| formula | case | functional | remark | closest bonding distance of adsorbate P to surface Ru [Å] |
|---|---|---|---|---|
| PCl3 over Ru(0001) partly covered by a (2×2) O adlayer of one-quarter monolayer in hcp threefold hollows | coverage 0.99 per nm², intact | rev-vdW-DF2 | at best metastable, as a reacted form is lower in r2SCAN+rVV10 | 2.25 |